First-principles data

Q: What does DFT-r2SCAN give for a N_O center in MgO (charge state +1, 2 unpaired electrons)?
A: The N–Mg interatomic distance (6 closest Mg neighbours) is 2.20 angstrom and the spring constant along the N–Mg axis for each of the 6 nearest Mg atoms is 2.1 eV/Å².